Calculated properties

Crystal & Space group & Case & Method & Remark & Result \\
\hline
amorphous Si3N4 with F and NH surface densities of 4.3 and 4.3 nm⁻², respectively & - & etch step (*N)2SiF2 + HF(g) → (*N)SiF3 + *NH (HF breaking the Si-N back bond; once the site has reacted with 1 HF), Si center, neighbors before reaction F (1.58 Å), F (1.58 Å), N (1.72 Å) and N (1.74 Å), scission of the 1.72 Å bond, 1.16 nm² cell & rev-vdW-DF2//r²SCAN+rVV10 & not checked against measurements; one patch of a glass that a learned potential made; one site of one small amorphous model; the surface is metastable, as it has a lower form & adsorption energy before reaction (negative if bound) -0.41 eV; reaction energy (from the separated reactants to the product, at the best site found) -1.30 eV \\
a-Si2N2O with NH2, OH and NH surface densities of 1.7, 3.4 and 3.4 nm⁻² & - & GeH4 adsorbed, A = 1.18 nm² per cell & r²SCAN+rVV10 & one patch of a glass that a learned potential made; the slab has a lower form & shortest distance from the molecule's Ge to the surface's O 3.44 Å; net Bader charge of the adsorbed molecule 0.02 e \\
aqueous cleavage of the Ge-Ge bond of GeH2(GeH3)-GeH3 (a cluster model of germanium) by HF with acetic acid & - & explicit solvation by 3 extra waters, 1 molar etchant in preassociated form, direct channel, not via an adduct & LC-ωPBE-D3(BJ)/SMD//B3LYP-D4 & this method missed its lab check; ωB97M-V's barriers for Ge and SiGe are far above those from measured etch rates & Gibbs energy barrier at 25 °C (largest rise from the reactants or any minimum reached first) 165.7 kJ/mol; log10 of the Eyring rate per bond in s⁻¹ (25 °C, 1 mol/L of preassociated etchant) -16.2 \\
Cu_Al at the Σ3 (112)[1-10] STGB in CsCl-type NiAl & - & one solute per 0.80 nm² of boundary area & DFT (r2SCAN) & not checked against measurements & Rice-Wang change in the work of separation per solute atom (negative if embrittling) (solute at its most stable site on either fracture surface) 0.20 eV; change in the work of separation per area (solute at its most stable site on either fracture surface) 0.04 J/m²; free-surface segregation energy from a substitutional site in bulk NiAl (negative if bound) (solute at its most stable site on either fracture surface) -0.14 eV \\
an isolated pair of neutral H and Mo atoms & - & lowest electronic state found, head-on collision, by centre-of-mass energy & scalar-relativistic PBE0 & not checked against measurements & distance of closest approach (at 1000 eV) 0.185 Å; distance of closest approach (at 3000 eV) 0.0986 Å \\
thermal atomic layer deposition of Ru on Ru(10-15) from Ru(tmm)(CO)3 and H2O, with the metal precursor dosed first & - & doses: 10 Pa for 2 s then 100 Pa for 10 s, with 5 s purges, tmm: trimethylenemethane & a mean-field microkinetic model on rev-vdW-DF2 (worse than guessing on published processes) & this model missed its lab check; every site acts as a step edge in the model; the precursor already loosens a ligand as it lands; the model has no sink for the precursor's carbon, so any that stays limits growth; self-limited growth & net Ru growth per cycle (200 °C) 2.1 atoms/nm²; net Ru growth per cycle (300 °C) 6.4 atoms/nm²; net Ru growth per cycle (400 °C) 6.3 atoms/nm² \\
gaseous CrBr3 & - & - & ωB97M-V//PBE0-D3(BJ) & - & energy of the broken-symmetry doublet relative to the quartet 93.7 kJ/mol \\
amorphous indium gallium zinc oxide with an atomic ratio of In:Ga:Zn = 2:1:1 & - & O atom (bonded to 1 In and 2 Ga; 2.87 Å from the defect) at interstitial H (charge +1; as a hydroxyl; nearest metals In at 2.6 Å, In at 2.8 Å, In at 2.8 Å, In at 3.0 Å and Ga at 3.1 Å) & DFT (r2SCAN) & not checked against measurements; a learned potential made the glass; without the cell's charged background, about 0.2 eV higher per unit of positive charge; with the core hole its sign may differ & initial-state O 1s binding-energy shift (relative to its element's mean in the defect-free film) 0.19 eV; initial-state O 1s binding-energy shift (relative to the same atom without the defect) 0.00 eV \\
adsorbed cyclo[CH(SiCl3)CHCHCHCH] on the Si-terminated tetragonal MoSi2(112) surface & - & - & RPBE//rev-vdW-DF2 & the same calculation in rev-vdW-DF2 missed its lab check & adsorption energy (negative if bound) -0.59 eV; formation energy (against HCl(g), SiH4(g), CH4(g) and H2(g)) 3.92 eV \\
trinickel silicide (Ni3Si) & Pm-3m & 1/6[11-2](111) slip, d = 2.00 Å between the atomic planes on either side of the cut & DFT (r2SCAN) & not checked against measurements; the energy rises all the way to the end & unstable stacking fault energy (relaxed only along the normal) 709 mJ/m²; fraction of the slip at the energy's maximum (relaxed only along the normal) 1 \\
IGZO (InGaZnO4) & P2/m & Cr_Ga defect, no cation disorder, net spin moment per supercell 2 μB in charge state +1 and 3 μB in charge state 0 & r²SCAN + one-dimensional multiphonon theory with HSE06 coupling & other routes probably dominate; depends on where the coupling is taken; such values missed their lab check badly, and real capture can be far faster & direct multiphonon capture cross-section at 300 K (electron capture at charge +1) 3e-19 cm² \\
gas-phase reaction Ru(tmm)(CO)2 + C6H5OH → RuH(OC6H5)(tmm)(CO)2 & - & second reactant: a molecular model of a phenolic hydroxyl; surface modeled: an oxidised carbon mask, or a resist; tmm: trimethylenemethane & transition-state theory with Eckart tunneling on PBE0-D3(BJ)//ωB97X-D3(BJ) (ωB97X-V for some structures) & not checked against measurements; in ωB97M-V at 300 °C it's limited by the product's own Gibbs energy, so only an upper bound; a species has a lower, rearranged form; a lower saddle may exist; needs a change of spin, so may be far slower; a species is a high-lying triplet, not what would really form & log10 of the rate constant in cm³ molecule⁻¹ s⁻¹ (100 °C, singlet path, high-pressure limit) -33.8; log10 of the rate constant in cm³ molecule⁻¹ s⁻¹ (200 °C, singlet path, high-pressure limit) -29.6; log10 of the rate constant in cm³ molecule⁻¹ s⁻¹ (300 °C, singlet path, high-pressure limit) -26.7; log10 of the rate constant in cm³ molecule⁻¹ s⁻¹ (400 °C, singlet path, high-pressure limit) -24.7 \\